DFT results

* Al₂Te₃ (Cc, monoclinic), gap: HSE06, wavelength: 589, thickness: 500: r2SCAN+rVV10 with independent particles and HSE06's gap, at 589 nm refractive index at 589 nm, if that lies below the direct gap 3.01, birefringence at 589 nm, if that lies below the direct gap 0.080
* Ruddlesden-Popper Ba₂PbO₄ (I4/mmm, tetragonal), gap: HSE06, wavelength: 589, thickness: 500: r2SCAN with independent particles and HSE06's gap, at 589 nm refractive index at 589 nm, if that lies below the direct gap 2.17, birefringence at 589 nm, if that lies below the direct gap 0.102
* Pb₂ZrVO₆ (I4mm, tetragonal), gap: HSE06, wavelength: 589, thickness: 500: r2SCAN+U with independent particles and HSE06's gap, at 589 nm refractive index at 589 nm, if that lies below the direct gap 2.36, birefringence at 589 nm, if that lies below the direct gap 0.056
* Ba₃Tm₄O₉ (R3, rhombohedral), gap: HSE06, wavelength: 589, thickness: 500: PBE with independent particles and HSE06's gap, at 589 nm (remark: 4f levels left out) refractive index at 589 nm, if that lies below the direct gap 2.01, birefringence at 589 nm, if that lies below the direct gap 0.029
* BiO2 (C2/c), gap: HSE06, wavelength: 589, thickness: 500: r2SCAN with independent particles and HSE06's gap, at 589 nm refractive index at 589 nm, if that lies below the direct gap 2.76, birefringence at 589 nm, if that lies below the direct gap 0.189
* Cs2SiH2Br4 (I4/mmm), gap: G0W0, wavelength: 589, thickness: 500: r2SCAN+rVV10 with independent particles and G0W0's gap, at 589 nm refractive index at 589 nm, if that lies below the direct gap 1.64, birefringence at 589 nm, if that lies below the direct gap 0.088
* InPaO₄ (C2/c, monoclinic), gap: HSE06, wavelength: 589, thickness: 500: r2SCAN+rVV10 with independent particles and HSE06's gap, at 589 nm refractive index at 589 nm, if that lies below the direct gap 2.23, birefringence at 589 nm, if that lies below the direct gap 0.062
* KAg2BS3 (P2/c), gap: HSE06, wavelength: 589, thickness: 500: r2SCAN+rVV10 with independent particles and HSE06's gap, at 589 nm refractive index at 589 nm, if that lies below the direct gap 2.45, birefringence at 589 nm, if that lies below the direct gap 0.203
* BaTa₂O₆ (P3̄1m, trigonal), gap: HSE06, wavelength: 589, thickness: 500: r2SCAN with independent particles and HSE06's gap, at 589 nm refractive index at 589 nm, if that lies below the direct gap 1.95, birefringence at 589 nm, if that lies below the direct gap 0.066
* cubic perovskite CsCaH₃, gap: G0W0, wavelength: 589, thickness: 500: r2SCAN with independent particles and G0W0's gap, at 589 nm refractive index at 589 nm, if that lies below the direct gap 1.69, birefringence at 589 nm, if that lies below the direct gap 0.000
* LiVO₂ (I4₁/amd, tetragonal), gap: HSE06, wavelength: 589, thickness: 500: r2SCAN+U with independent particles and HSE06's gap, at 589 nm refractive index at 589 nm, if that lies below the direct gap 2.30, birefringence at 589 nm, if that lies below the direct gap 0.221
* rhombohedral LaGaO3 (R-3c), gap: HSE06, wavelength: 589, thickness: 500: r2SCAN with independent particles and HSE06's gap, at 589 nm refractive index at 589 nm, if that lies below the direct gap 2.10, birefringence at 589 nm, if that lies below the direct gap 0.048
* TiP₂S₆ (Fdd2, orthorhombic), gap: G0W0, wavelength: 589, thickness: 500: r2SCAN with independent particles and G0W0's gap, at 589 nm refractive index at 589 nm, if that lies below the direct gap 2.61, birefringence at 589 nm, if that lies below the direct gap 0.420
* rhombohedral BiAlO₃, gap: HSE06, wavelength: 589, thickness: 500: r2SCAN+D4 with independent particles and HSE06's gap, at 589 nm refractive index at 589 nm, if that lies below the direct gap 2.37, birefringence at 589 nm, if that lies below the direct gap 0.059
* TlCaI₃ (Cmcm, orthorhombic), gap: HSE06, wavelength: 589, thickness: 500: r2SCAN+rVV10 with independent particles and HSE06's gap, at 589 nm refractive index at 589 nm, if that lies below the direct gap 2.23, birefringence at 589 nm, if that lies below the direct gap 0.025
* Rb₂PbMgBr₆ (C2/m, monoclinic), gap: HSE06, wavelength: 589, thickness: 500: r2SCAN with independent particles and HSE06's gap, at 589 nm refractive index at 589 nm, if that lies below the direct gap 1.96, birefringence at 589 nm, if that lies below the direct gap 0.017
* Ni3TeO6 (R-3), gap: HSE06, wavelength: 589, thickness: 500: r2SCAN+U with independent particles and HSE06's gap, at 589 nm refractive index at 589 nm, if that lies below the direct gap 2.07, birefringence at 589 nm, if that lies below the direct gap 0.093
* V2SiO4 (Fd-3m), gap: HSE06, wavelength: 589, thickness: 500: r2SCAN+U with independent particles and HSE06's gap, at 589 nm refractive index at 589 nm, if that lies below the direct gap 2.13, birefringence at 589 nm, if that lies below the direct gap 0.022
* LiMnF₄ (P1, triclinic), gap: HSE06, wavelength: 589, thickness: 500: r2SCAN+U with independent particles and HSE06's gap, at 589 nm refractive index at 589 nm, if that lies below the direct gap 1.35, birefringence at 589 nm, if that lies below the direct gap 0.021
* LuGaO₃ (P6₃/mmc, hexagonal), gap: HSE06, wavelength: 589, thickness: 500: r2SCAN with independent particles and HSE06's gap, at 589 nm refractive index at 589 nm, if that lies below the direct gap 1.96, birefringence at 589 nm, if that lies below the direct gap 0.025
* KLiS₂O₇ (P1, triclinic), gap: HSE06, wavelength: 589, thickness: 500: r2SCAN with independent particles and HSE06's gap, at 589 nm refractive index at 589 nm, if that lies below the direct gap 1.51, birefringence at 589 nm, if that lies below the direct gap 0.010
* BaAlH₅ (Pna2₁, orthorhombic), gap: G0W0, wavelength: 589, thickness: 500: r2SCAN with independent particles and G0W0's gap, at 589 nm refractive index at 589 nm, if that lies below the direct gap 1.98, birefringence at 589 nm, if that lies below the direct gap 0.009
* KInBr2 (Pnma), gap: G0W0, wavelength: 589, thickness: 500: r2SCAN+rVV10 with independent particles and G0W0's gap, at 589 nm refractive index at 589 nm, if that lies below the direct gap 2.05, birefringence at 589 nm, if that lies below the direct gap 0.145
* K₅As₂O₄(N₃)₃ (P1, triclinic), gap: HSE06, wavelength: 589, thickness: 500: r2SCAN+rVV10 with independent particles and HSE06's gap, at 589 nm refractive index at 589 nm, if that lies below the direct gap 1.78, birefringence at 589 nm, if that lies below the direct gap 0.541
* Ba₈Mn₁₃Pd₃O₄₀ (P2/m, monoclinic), gap: HSE06, wavelength: 589, thickness: 500: r2SCAN+U with independent particles and HSE06's gap, at 589 nm refractive index at 589 nm, if that lies below the direct gap 2.41, birefringence at 589 nm, if that lies below the direct gap 0.246
* MnMo₂O₄ (R3̄m, rhombohedral), gap: HSE06, wavelength: 589, thickness: 500: r2SCAN+U with independent particles and HSE06's gap, at 589 nm refractive index at 589 nm, if that lies below the direct gap 2.34, birefringence at 589 nm, if that lies below the direct gap 0.060
* CaSc₂O₄ (Cmcm, orthorhombic), gap: HSE06, wavelength: 589, thickness: 500: r2SCAN with independent particles and HSE06's gap, at 589 nm refractive index at 589 nm, if that lies below the direct gap 2.01, birefringence at 589 nm, if that lies below the direct gap 0.043
* Mg₂SnO₄ (P4₁22, tetragonal), gap: G0W0, wavelength: 589, thickness: 500: r2SCAN with independent particles and G0W0's gap, at 589 nm refractive index at 589 nm, if that lies below the direct gap 1.74, birefringence at 589 nm, if that lies below the direct gap 0.004
* PrLuO₃ (Cmcm, orthorhombic), gap: HSE06, wavelength: 589, thickness: 500: PBE with independent particles and HSE06's gap, at 589 nm (remark: 4f levels left out) refractive index at 589 nm, if that lies below the direct gap 2.16, birefringence at 589 nm, if that lies below the direct gap 0.101
* Ba₃TaVO₈ (P3̄, trigonal), gap: HSE06, wavelength: 589, thickness: 500: r2SCAN with independent particles and HSE06's gap, at 589 nm refractive index at 589 nm, if that lies below the direct gap 2.05, birefringence at 589 nm, if that lies below the direct gap 0.015
* BeGaAsTe (P1), gap: HSE06, wavelength: 589, thickness: 500: r2SCAN with independent particles and HSE06's gap, at 589 nm refractive index at 589 nm, if that lies below the direct gap 3.29, birefringence at 589 nm, if that lies below the direct gap 0.066
* HgO (P4₂/ncm, tetragonal), gap: HSE06, wavelength: 589, thickness: 500: r2SCAN with independent particles and HSE06's gap, at 589 nm refractive index at 589 nm, if that lies below the direct gap 2.37, birefringence at 589 nm, if that lies below the direct gap 0.050